{"compound": "Si(100)-(2×1):H, one H per surface dimer atom", "system": "reaction Si-H* + MoOCl4 → Si-MoOCl3* + HCl (ligand exchange on a hydrogen-ended surface), 1.18 nm² supercell", "method": "rev-vdW-DF2//r²SCAN+rVV10", "remark": "not checked against measurements; a more strongly bound state lies off this path", "ΔE_ads before reaction (negative if bound) [eV]": -0.74}
{"compound": "α-cristobalite SiO2(101) surface with a single-silanol density of 4.9 nm⁻²", "system": "reaction O-MoCl4* + H2 → O-MoHCl3* + HCl (co-reactant's ligand exchange; following O-H* + MoCl5 → O-MoCl4* + HCl; the grafted Mo is bonded to one O of the surface), 1.63 nm² supercell", "method": "RPBE//r²SCAN+rVV10", "remark": "not checked against measurements", "ΔE_ads before reaction (negative if bound) [eV]": 0.04, "reaction energy ΔE, separated reactants → separated products [eV]": 0.62, "reaction energy ΔE, separated reactants → adsorbed products (before desorption) [eV]": 0.89, "energy needed to release the adsorbed product into the gas phase [eV]": -0.27}